First-principles data

r2SCAN on r2SCAN+rVV10 geometries gives a substrate-free Hf<sub>0.5</sub>Zr<sub>0.5</sub>O<sub>2</sub> film 6 cation layers thick, cut parallel to the (010) plane of the antipolar Pbca crystal (indexed using lattice parameters 10.0, 5.2 and 5.1 Å, Hf planes alternating with Zr planes, 2 O-to-NH exchange(s) per 51 Å² on each of the two surfaces) (remark: not checked against measurements; sensitive to the arrangement of H) an absolute vacuum-level difference between the two surfaces of 0.16 eV.

r2SCAN on r2SCAN+rVV10 geometries gives an unsupported (111) nanosheet comprising 5 cationic layers of c-HfO<sub>2</sub> (Fm-3m) (H<sub>2</sub>O uptake: 2 per 44 Å² per face) (remark: not checked against measurements; the film left that phase as it relaxed, and what it became depends on the search; sensitive to the arrangement of H) an absolute vacuum-level difference between the two surfaces of 0.93 eV.